DFT results

Task: estimate the mBEEF result for a Hf3RhCu2(101) slab (P4/mmm) (slab thickness = 9.2 Å).
Answer: work function Φ 3.88 eV

Task: estimate the mBEEF result for the (100) surface of YMn2B2 (I4/mmm) (6.9 Å film).
Answer: total magnetic moment per atom 0.93 μB per atom

Q: What does MACE-MPA-0 (machine-learned potential) give for Hf4BiAsP2 (P-6m2)?
A: The GH is 72.34 GPa, the Hill-averaged Young's modulus is 183.1 GPa, the elastic constant C11 is 193.2 GPa, the elastic constant C12 is 79.39 GPa, the elastic constant C13 is 104.7 GPa and the elastic constant C33 is 213.0 GPa.

Task: estimate the PBEsol result for a UBN(100) slab (Cmcm) (slab thickness = 5.3 Å).
Answer: surface formation energy 2.83 J m-2

Q: What does rMS-RPBEl give for a sheet of MgSn7O8 (Amm2) (number of layers: 1) (remark: doubtful)?
A: The VBM depth below vacuum is 5.05 eV.

Task: estimate the HSE06 result for Y8As3Te4S (R-3m).
Answer: elastic constant C33 118.7 GPa, elastic constant C44 60.29 GPa and Voigt-Reuss-Hill Poisson ratio ν_VRH 0.238

Task: estimate the HSE06 result for P substituting for In in Bi2Te3-type In2Te3 (R-3m) (1 in 14) (remark: doubtful: it includes the strain energy of another functional's geometry).
Answer: substitutional energy 0.36 eV

Task: estimate the r2SCAN result for a neutral Ir-on-Cu antisite (IrCu) in Ir7Cu (Fm-3m) (calculated in a cell of 32 atoms).
Answer: average outward displacement of the defect's nearest neighbors -0.001 Å and largest host-atom relaxation distance 0.002 Å

Q: What does HSE06 give for a neutral Zn-on-Cd antisite (ZnCd) (site 2 of 3) in Cd3Zn5Se8 (Pmm2) (32-site supercell, all Δμ = 0 relative to the elemental phases) (remark: doubtful: it includes the strain energy of another functional's geometry)?
A: The formation enthalpy is -0.31 eV.

Q: What does r2SCAN give for Sb replacing Sn (SbSn) in Y4CSn2 (I4/mmm) (on 1 of 10 sublattice sites)?
A: The substitutional energy is -0.60 eV.

Q: What does SG4 give for kesterite Cu2ZnGeTe4?
A: The theoretical HOMO-LUMO energy gap ΔEHL is 0.000 eV.

Task: estimate the r2SCAN result for the (110) surface of Hf3Cu (P4/mmm) (6.6 Å film).
Answer: average nearest-neighbor distance 2.792 Å, slab thickness between the outermost nuclei 4.339 Å and minimum interatomic distance 2.703 Å